First-principles data

We ran RPBE on r2SCAN geometries on Mo diffusion by exchange with a vacancy in cubic RuTi (Pm-3m, cubic) (replacing titanium, with a titanium-site vacancy as its partner) (remark: not checked against measurements; activation energies built on it missed their lab check) and found that its migration barrier (in all three dimensions) is 2.98 eV and its top of the highest hop in which the guest moves (above the lowest guest-vacancy pair) is 2.98 eV.
When Si_Rh–V_Rh defect complex in orthorhombic RhSi (Pnma, orthorhombic) is calculated with r²SCAN (remark: this method missed its lab check on diffusion in compounds; a lower path may exist), the migration barrier (along c) is 2.81 eV, the activation energy of diffusion, formation plus migration (along c, stoichiometric crystal at 300 °C) is 7.41 eV and the migration barrier counted from the lowest metastable state on its path (along c) is 2.72 eV.
When S interstitial migration in monoclinic HfO2 (P21/c, monoclinic) (path: the lowest for long-range travel within one plane, charge +2) is calculated with HSE (remark: not checked against measurements), the migration barrier is 2.46 eV.
When Co diffusion by exchange with a vacancy in cubic Ta (Im-3m, cubic) (replacing tantalum, with a tantalum-site vacancy as its partner) is calculated with PBEsol on r2SCAN geometries (remark: not checked against measurements), the migration barrier (in all three dimensions) is 1.57 eV, the top of the highest hop in which the guest moves (above the lowest guest-vacancy pair) is 1.57 eV and the solute-vacancy binding energy (positive if they attract) is 0.39 eV.
We ran r²SCAN on diffusion of the Al self-interstitial along the coincidence interface of Al-terminated θ-CuAl2(001) with TiN(001) (1:4 lattice match, 0° rotation, strains of 0.3% and 0.3% in TiN) (remark: this method missed its lab check; an idealized interface; the defect's lowest form includes an antisite, and might come apart) and found that its migration barrier (along [010]) is 0.29 eV, its migration barrier (along [-100]) is 0.29 eV, its migration barrier in the easiest direction minus the bulk's is -0.61 eV and its migration barrier in the easiest direction minus the bulk's, plus the segregation energy is -1.65 eV.
When V_Ti-mediated Ga_Ti diffusion in alpha-Ti (P63/mmc, hexagonal) (path: the lowest for long-range travel within one plane) is calculated with RPBE, the migration barrier is 0.72 eV.
When vanadium interstitial migration in zinc blende Si0.5Ge0.5 (F-43m, cubic) (an ordered alloy, path: the lowest for long-range travel, charge +2) is calculated with GGA-PBEsol (remark: a doubtful electronic state; not checked against measurements), the migration barrier is 1.36 eV, the migration volume (positive if pressure raises the barrier) is 10.5 Å³, the slope of the migration barrier with tensile biaxial strain in the (001) plane (minimum over orientations) is -66 meV/%, the slope of the migration barrier with tensile biaxial strain in the (001) plane (maximum over orientations) is -66 meV/%, the slope of the migration barrier with tensile strain under uniaxial stress along [110] (minimum over orientations) is -43 meV/% and the slope of the migration barrier with tensile strain under uniaxial stress along [110] (maximum over orientations) is -20 meV/%.
We ran r²SCAN on Al interstitial migration in trigonal W2C (P-31m, trigonal) (remark: not checked against measurements) and found that its migration barrier (within the (001) plane) is 0.96 eV, its migration barrier (in all three dimensions) is 2.13 eV and its solution energy at the highest saddle (against bulk Al) is 5.71 eV.
We ran optB86b-vdW on r2SCAN geometries on Ru migration by the interstitial mechanism in TiN (Fm-3m) (remark: not checked against measurements) and found that its migration barrier (in all three dimensions) is 0.67 eV and its solution energy at the highest saddle (against bulk Ru) is 10.13 eV.
We ran GGA-PBEsol on the Sc adatom on Al-terminated L12 Al3Sc(110) (unreconstructed surface, lowest-energy termination) (remark: the same calculation in r2SCAN missed its lab check on pure metals' adatoms; its lowest form is Sc on Al's site plus Al adatom) and found that its migration barrier (along [001]) is 0.91 eV, its activation energy of diffusion, formation plus migration (along [001], stoichiometric crystal at 300 °C) is 1.74 eV, its saddle-point energy relative to the unreconstructed defect (along [001]) is 0.91 eV, its migration barrier (across [001]) is 0.92 eV, its activation energy of diffusion, formation plus migration (across [001], stoichiometric crystal at 300 °C) is 1.74 eV and its saddle-point energy relative to the unreconstructed defect (across [001]) is 0.92 eV.
We ran RPBE on V_Al on the Al-terminated D0_22 Al3Nb(001) surface (unreconstructed surface, lowest-energy termination) (remark: the same calculation in r2SCAN missed its lab check on pure metals' adatoms; this ideal face wouldn't be stable in equilibrium) and found that its migration barrier is 0.40 eV.
When an Al vacancy (V_Al) in tetragonal Ru2Al3 (I4/mmm, tetragonal) is calculated with GGA-PBEsol (remark: the same calculation in r2SCAN missed its lab check on diffusion in compounds; a lower path may exist; uses lower magnetic states in which it wasn't relaxed), the migration barrier (along c) is 2.01 eV and the activation energy of diffusion, formation plus migration (along c, stoichiometric crystal at 300 °C) is 4.24 eV.
We ran r²SCAN on diffusion of the Sc vacancy along the coincidence interface of Al3Sc(111) with Ti-terminated TiN(111) (1:4 lattice match, 0° rotation, strains of -3.4% and -3.4% in TiN) (remark: this method missed its lab check; an idealized interface) and found that its migration barrier (along [10-1]) is 2.44 eV, its migration barrier (along [-12-1]) is 2.44 eV, its migration barrier in the easiest direction minus the bulk's is -1.44 eV and its migration barrier in the easiest direction minus the bulk's, plus the segregation energy is -1.32 eV.
When the Si adatom on the Si-terminated (021) surface of C49 HfSi2 (terminating atoms displaced, lowest energy found at the periodicity of the truncated bulk) is calculated with RPBE (remark: the same calculation in r2SCAN missed its lab check on pure metals' adatoms; a lower path may exist; uses lower magnetic states in which it wasn't relaxed), the migration barrier (across [100]) is 0.94 eV and the activation energy of diffusion, formation plus migration (across [100], stoichiometric crystal at 300 °C) is 1.18 eV.
When Mg interstitial migration in monoclinic ZrO2 (path: the lowest for long-range travel, charge +2) is calculated with r²SCAN (remark: not checked against measurements), the migration barrier is 2.55 eV.
We ran GGA-PBEsol on F interstitial migration in tetragonal HfSiO4 (I41/amd, tetragonal) (path: the lowest for long-range travel along one line, charge +1) (remark: not checked against measurements) and found that its migration barrier is 1.46 eV.
When Ca interstitial migration in Si (path: the lowest for long-range travel, charge +2) is calculated with r²SCAN, the migration barrier is 1.61 eV.
We ran r²SCAN on Ru interstitial migration in cubic TiC (Fm-3m, cubic) (remark: not checked against measurements) and found that its migration barrier (in all three dimensions) is 1.18 eV and its solution energy at the highest saddle (against bulk Ru) is 9.03 eV.
When diffusion of the Si vacancy along the coincidence interface of C54 TiSi2(001) with Si-terminated 3C-SiC(111) (matched at 3:7 surface cells, rotated by 10.7°, SiC strained by 1.6% and 1%, with a the shortest axis and c the longest) is calculated with r²SCAN (remark: this method missed its lab check; an idealized interface; may depend on the cell's width), the migration barrier (along [110]) is 1.28 eV, the migration barrier (in the plane, perpendicular to [110]) is 1.28 eV, the migration barrier in the easiest direction minus the bulk's is 0.89 eV and the migration barrier in the easiest direction minus the bulk's, plus the segregation energy is -1.07 eV.
We ran r²SCAN on Br interstitial migration in cubic C (Fd-3m, cubic) (path: the lowest for long-range travel, charge +1) and found that its migration barrier is 5.96 eV.
When migration of the W vacancy in hexagonal WC (P-6m2, hexagonal) (self-diffusion) is calculated with r²SCAN (remark: not checked against measurements; activation energies built on it missed their lab check), the migration barrier (in all three dimensions) is 4.02 eV.
We ran RPBE on the Al adatom on Al-terminated D513 Cu2Al3(0001) (terminating atoms displaced, lowest energy found at the periodicity of the truncated bulk) (remark: the same calculation in r2SCAN missed its lab check on pure metals' adatoms; this form of the face wouldn't be stable in equilibrium) and found that its migration barrier is 0.72 eV.
When Si adatom on C40 NbSi2(11-20) (Nb/Si-terminated) (unreconstructed surface, lowest-energy termination) is calculated with RPBE (remark: the same calculation in r2SCAN missed its lab check on pure metals' adatoms; this ideal face wouldn't be stable in equilibrium), the migration barrier (along [001]) is 1.32 eV and the migration barrier (across [001]) is 1.21 eV.
We ran r²SCAN on an Al vacancy (V_Al) in cubic ScAl (Pm-3m, cubic) (remark: this method missed its lab check on diffusion in compounds) and found that its migration barrier is 2.03 eV and its activation energy of diffusion, formation plus migration (stoichiometric crystal at 300 °C) is 2.97 eV.
We ran PBEsol on r2SCAN geometries on Na diffusion by exchange with a vacancy in cubic CoSi2 (Fm-3m, cubic) (replacing silicon, with a silicon-site vacancy as its partner) (remark: not checked against measurements; activation energies built on it missed their lab check) and found that its migration barrier (in all three dimensions) is 2.79 eV and its top of the highest hop in which the guest moves (above the lowest guest-vacancy pair) is 2.83 eV.
We ran r²SCAN on the Al vacancy on Au-terminated fluorite AuAl2(100) (unreconstructed surface, lowest-energy termination) (remark: this method missed its lab check on pure metals' adatoms; its lowest form is 2 × Al vacancy plus Al adatom; a lower form of the defect may exist; this ideal face wouldn't be stable in equilibrium) and found that its migration barrier is 0.74 eV, its activation energy of diffusion, formation plus migration (stoichiometric crystal at 300 °C) is 1.02 eV, its migration barrier counted from the lowest metastable state on its path is 0.44 eV and its saddle-point energy relative to the unreconstructed defect is 0.44 eV.
We ran r²SCAN on Pt migration by the interstitial mechanism in 3C-SiC (F-43m) (path: the lowest for long-range travel, charge 0) (remark: not checked against measurements) and found that its migration barrier is 2.20 eV, its migration volume (positive if pressure raises the barrier) is 0.8 Å³, its slope of the migration barrier with tensile biaxial strain in the (001) plane (minimum over orientations) is -78 meV/%, its slope of the migration barrier with tensile biaxial strain in the (001) plane (maximum over orientations) is 17 meV/%, its slope of the migration barrier with tensile strain under uniaxial stress along [110] (minimum over orientations) is -186 meV/% and its slope of the migration barrier with tensile strain under uniaxial stress along [110] (maximum over orientations) is 104 meV/%.
When diffusion of the O vacancy in bulk corundum Al2O3 (charge 0) is calculated with DD-PBE0 (remark: not checked against measurements; not relaxed in its magnetic state), the migration barrier is 4.92 eV.
When Cu migration by the interstitial mechanism in rhombohedral LaAlO3 (R-3c) (path: the lowest for long-range travel, charge +2) is calculated with GGA-PBEsol (remark: not checked against measurements), the migration barrier is 1.90 eV.
We ran r²SCAN on O interstitial migration in rock salt ZrN (Fm-3m, cubic) (path: the lowest for long-range travel) (remark: not checked against measurements) and found that its migration barrier is 2.39 eV, its migration volume (positive if pressure raises the barrier) is 3.4 Å³, its slope of the migration barrier with tensile biaxial strain in the (001) plane (minimum over orientations) is -431 meV/%, its slope of the migration barrier with tensile biaxial strain in the (001) plane (maximum over orientations) is 86 meV/%, its slope of the migration barrier with tensile strain under uniaxial stress along [100] (minimum over orientations) is -178 meV/% and its slope of the migration barrier with tensile strain under uniaxial stress along [100] (maximum over orientations) is 248 meV/%.
We ran r²SCAN on V_Ti-mediated Nb_Ti diffusion in C54 TiSi2 (path: the lowest for long-range travel) (remark: not checked against measurements) and found that its migration barrier is 4.76 eV.
We ran PBEsol on r2SCAN geometries on Ni diffusion by exchange with a vacancy in tetragonal Ta4N3 (I4/mmm, tetragonal) (ordered compound, not a random alloy, X_Ta–V_Ta pair (X = migrating atom)) (remark: not checked against measurements; activation energies built on it missed their lab check) and found that its migration barrier (within the (001) plane) is 4.14 eV, its upper bound on the migration barrier (in all three dimensions) is 4.24 eV and its top of the highest hop in which the guest moves (above the lowest guest-vacancy pair) is 1.06 eV.